Task: estimate the HSE06 result for Hf on Al's site next to interstitial H in alpha-Al2O3 [R-3c] (charge +1, spin 1/2, about C1 symmetry, nucleus: O with 4 Al at 1.88 to 2.00 Å and 1 H at 2.03 Å, 2.03 Å from the atom with the most spin, mean of 2 alike) (remark: this charge is never the stable one).
Answer: isotropic part of the ¹⁷O hyperfine tensor -24.0 MHz, anisotropic part b of the ¹⁷O hyperfine interaction (A∥ = a_iso + 2b) -8.82 MHz, ¹⁷O NQCC 2.06 MHz, quadrupole asymmetry parameter 0.49, Voronoi spin population of the atom 0.047 electrons and spin-up minus spin-down s occupation in the atom's PAW sphere 0.003 electrons